We ran HSE06 ΔSCF on r²SCAN+rVV10 geometries on a surface Ti atom (bonded to 4 O and F, and to I of the adsorbate; 1.7 Å below the adsorbate-free surface's top heavy atom) beside reacted SiH2I2 (split into FH2ISi (with F from the slab, with no bond to the surface) and I (on Ti)) on fluorinated anatase TiO₂(101) slab with F densities of 5.2 nm⁻² (terminal) and 5.2 nm⁻² (bridging) (adsorption density 0.86 nm⁻²) (remark: its lab check passed, but had no case like this; other products may be lower; less sure, as electrons probably drifted into a level that the hole pulls down; less sure for a transition metal in a compound) and found that its core-level Ti 2p3/2 binding-energy shift (relative to the substrate's own line) is -0.56 eV.